Simulation summary

| compound | system | functional | remark | spread (1 s.d.) of the shift in the centre of gravity of the O K-edge absorption among 34 sites [eV] | ⟨ΔE_centroid⟩ (O K-edge XAS, same atom with defect minus without, mean over the 14 sites bonded to 2 Ga and 1 Zn) [eV] | ⟨ΔE_centroid⟩ (O K-edge XAS, same atom with defect minus without, mean over the 3 sites bonded to 2 Ga and 2 Zn) [eV] | mean change in the first moment of the O K-edge absorption spectrum of each atom on introducing the defect, over the 9 O atoms bonded to 3 Ga [eV] | ⟨ΔE_centroid⟩ (O K-edge XAS, same atom with defect minus without, mean over the 3 sites bonded to 3 Ga and 1 Zn) [eV] | ⟨ΔE_centroid⟩ (O K-edge XAS, same atom with defect minus without, mean over the 3 sites bonded to 1 Ga and 3 Zn) [eV] |
|---|---|---|---|---|---|---|---|---|---|
| a-GaZnO (Ga:Zn = 2:1) | O atom (of those within 4 Å) whose 1s level changes most at an O vacancy (charge +2) | r²SCAN with half a core hole | such values missed their lab check; a learned potential made the glass; some sites include a lasting rearrangement of the glass | 0.32 | -0.06 | -0.08 | -0.27 | -0.05 | -0.51 |